wurtzite AlN (P6₃mc), substitutional Pd on the Al site (PdAl), charge 0, spin 3/2, about C3v symmetry, nucleus: N with 4 Al at 1.88 to 1.90 Å, 4.8 Å from the atom with the most spin, mean of 6 alike
functional: PBEsol on HSE06 geometries
¹⁴N isotropic hyperfine coupling constant: 0.72 MHz
dipolar hyperfine coupling T of ¹⁴N (A∥ = A_iso + 2T): 0.38 MHz
¹⁴N nuclear quadrupole coupling constant: -0.10 MHz
net spin within the atom's Voronoi cell: 0.019 electrons